First-principles data

Task: estimate the r²SCAN+rVV10 result for C4H16Cl2CuN4O8 (P-1, triclinic).
Answer: effective density of valence states at 300 K 8.1e+20 per cm³, distance to the next valence band of its spin 1.21 eV and distance to the valence top of the other spin 0.73 eV

Task: estimate the r²SCAN+rVV10 result for mercury indium fluoride (Hg2InF8) (C2/m, monoclinic).
Answer: effective density of valence states at 300 K 1.3e+20 per cm³, distance to the next valence band of its spin 0.54 eV and distance to the valence top of the other spin 0.23 eV

Q: What does r2SCAN give for lithium protactinium vanadium oxide (LiPaVO5) (C2/c, monoclinic)?
A: The effective density of valence states at 300 K is 5.4e+19 per cm³ and the distance to the next valence band of its spin is 0.03 eV.

Task: estimate the r²SCAN+U+rVV10 result for potassium magnesium vanadium bromide (KMgVBr6) (C2/c, monoclinic).
Answer: effective density of valence states at 300 K 5.7e+20 per cm³, distance to the next valence band of its spin 0.00 eV and distance to the valence top of the other spin 0.46 eV